Simulation summary

CuAlTe<sub>2</sub>(001) covered by Pd<sub>3</sub>Sn(100) by r2SCAN+rVV10 => shortest interatomic distance across the interface 2.42 Å
cubic BN(110) covered by ScB<sub>2</sub>(10-11) by r2SCAN+rVV10 => shortest interatomic distance across the interface 1.69 Å, interface dipole potential -1.13 eV
AlSb(110) covered by Ag(111) by r2SCAN+rVV10 => shortest interatomic distance across the interface 2.54 Å, interface dipole potential -0.0650 eV
MgO(100) covered by Ho(0001) by r2SCAN+rVV10 => shortest interatomic distance across the interface 2.35 Å, interface dipole potential 2.14 eV